Simulation summary

| formula | space group | system | theory | result |
|---|---|---|---|---|
| tetragonal Rb<sub>2</sub>PdH<sub>2</sub> | I4/mmm | (001) face, slab thickness = 12.7 Å | hybrid DFT (HSE06) | surface energy σ 0.09 J/m2 |
| IrPt8 | I4/mmm | (001) surface, 3.9 Å film | DFT (PBEsol) | work function φ 5.85 eV |
| hexagonal GeSi<sub>2</sub>C<sub>2</sub>Sn | P6<sub>3</sub>mc | antimony substitutional on tin (SbSn), 1 in every 8 substituted | DFT (r2SCAN) | density of states N(E) averaged over approximately E<sub>F</sub> ± 0.4 eV 0.162 states/eV per atom |
| hexagonal InGaO<sub>3</sub> | P6<sub>3</sub>/mmc | nickel substitutional on gallium (NiGa), 1 in every 8 substituted | DFT (r2SCAN) | net spin magnetization integrated over the cell 1 μ_B; largest local spin magnetic moment μ<sub>spin</sub> 0.797 μ_B |